Compound & Symmetry & System & Method & Remark & Result \\
\hline
ZrPdAgAu & Pmn21 & (100) surface & r²SCAN & - & vacuum work function 4.51 eV \\
In$_2$Te$_2$Se & Cc & - & r²SCAN & - & optical dielectric constant 8.08 \\
Pt$_4$Br$_7$F$_9$ & P2 & (010) surface plane & band alignment in G0W0 (on r2SCAN's bands) & from the mean of two unlike faces & E$_{vac}$ − E$_{VBM}$ at the G0W0 level 9.06 eV; G0W0 electron affinity of the most stable surface 6.42 eV \\
La5NiBi2 & Pnma & - & r²SCAN & - & volume per atom 32.4 Å3/atom \\